Simulation summary

| Formula | Functional | Remark | Result |
|---|---|---|---|
| HfW₂/AlN(0001) stack | r2SCAN | - | interface energy 1.87 J/m² |
| cubic V₃Sn(110) deposited on cubic AlAs(110) | r²SCAN+rVV10 | - | shortest distance across 2.46 Å; interface dipole -0.66 eV |
| ZrSi/HfO₂ gate stack | r2SCAN | a learned potential made the glass; this method failed a lab check: effective work function on HfO₂ | effective work function 3.682 eV |
| VC(110)–Au(111) interface | r²SCAN+rVV10 | - | spacing 2.12 Å |
| Fm-3m Co2MnSi(110) on Pbam Bi2Al4O9(010) | r²SCAN+rVV10 with HSE06 band edges | this method failed a lab check: a barrier's change between two metals on one substrate | electron barrier 1.00 eV; hole barrier 2.86 eV |
| InGaP (93.75% In)/In₀.₉₃₇₅Al₀.₀₆₂₅As₀.₁₂₅P₀.₈₇₅ heterojunction, pseudomorphic on In₀.₅Al₀.₅As(001) | HSE06 + spin-orbit coupling | - | electron barrier from the first layer into the second 0.026 eV; hole barrier from the first layer into the second -0.042 eV; computed first layer's gap 1.381 eV; computed second layer's gap 1.366 eV |
| In₀.₈₁₂₅Ga₀.₁₈₇₅As₀.₃₁₂₅P₀.₆₈₇₅/InP heterojunction, pseudomorphic on InP(001) | HSE06 + spin-orbit coupling | - | electron barrier from the first layer into the second 0.114 eV; hole barrier from the first layer into the second 0.173 eV; computed first layer's gap 1.097 eV; computed second layer's gap 1.384 eV |
| cubic CrN(100) on top of orthorhombic CaSnO₃(010) | r²SCAN+rVV10 with HSE06 band edges | - | valence offset (film less substrate) 2.75 eV; conduction offset (film less substrate) 0.16 eV |